First-principles data

According to DFT-r2SCAN, L12 PtNi3 [Pm-3m] (+1% biaxial strain in the (110) plane) (remark: without LO-TO splitting) has a highest Γ-point phonon frequency of 265 cm⁻¹.
At the DFT-r2SCAN level, CsRbLa$_2$O$_4$ [P$\bar{6}$m2] (under biaxial strain of +3% in the (0001) plane) (remark: without LO-TO splitting) shows a highest Γ-point phonon frequency of 409 cm⁻¹.
At the GFN1-xTB (tight binding) level, In$_2$Al$_2$NP$_3$ [Pmm2] (uniaxial [010] strain of -1.5%) (remark: without LO-TO splitting) shows a highest Γ-point phonon frequency of 460 cm⁻¹.
At the DFT-PBEsol level, CuBC$_4$N$_4$ (copper(I) tetracyanoborate) [P$\bar{4}$3m] (ε$_{biax}$ = +2.4% in the (111) plane, all other strains zero) (remark: without LO-TO splitting) shows a highest Γ-point phonon frequency of 2232 cm⁻¹.
At the SevenNet-0 (machine-learned potential) level, Mn3FeAl4 [P4/mmm] (+3% biaxial strain in the (110) plane) (remark: without LO-TO splitting) shows a highest Γ-point phonon frequency of 276 cm⁻¹.
According to rVV10, Nb$_2$TiSnS$_8$ [P$\bar{1}$] (uniaxial [001] strain of +3%) (remark: without LO-TO splitting) has a highest Γ-point phonon frequency of 321 cm⁻¹.
According to WC, niggliite (PtSn) (under biaxial strain of +1.6% in the (11$\bar{2}$0) plane) (remark: without LO-TO splitting) has a highest Γ-point phonon frequency of 168 cm⁻¹.
At the DFT-HSE06 level, YFeAl$_2$ [Cmcm] (remark: doubtful: the run may have ended in a false, metastable or unconverged electronic or spin state; without LO-TO splitting) shows a highest Γ-point phonon frequency of 341 cm⁻¹.